Calculated properties

We ran HSE06 on Tc on Ga's site in zinc-blende GaP in F-43m (in its lowest form at each charge) (remark: not checked against measurements) and found that its isotropic principal value of the elastic dipole (positive if it expands the crystal) (charge 0) is -1.5 eV.
When W at the Si position in zinc-blende SiGe in F-43m (an ordered alloy, in its lowest form at each charge) is calculated with HSE06 (remark: not checked against measurements), the isotropic principal value of the elastic dipole (positive if it expands the crystal) (charge 0) is 3.9 eV.
When Ti on B's site in cubic BAs in F-43m (in its lowest form at each charge) is calculated with HSE06 (remark: not checked against measurements), the isotropic principal value of the elastic dipole (positive if it expands the crystal) (charge -1, Fermi level at the valence band top) is 18.8 eV.
We ran HSE06 on Nb at the Ga position in GaAs (in its lowest form at each charge) and found that its isotropic principal value of the elastic dipole (positive if it expands the crystal) (charge 0) is 3.7 eV.